Task: estimate the MACE-MPA-0 (machine-learned potential) result for PtCoSi4 (space group R-3m).
Answer: average volume per atom 14.6 A^3/atom

Task: estimate the DFT (PBEsol) result for PtCu5Sn6 (space group C2/m) (+1% biaxial strain in the (001) plane).
Answer: average volume per atom 18.8 A^3/atom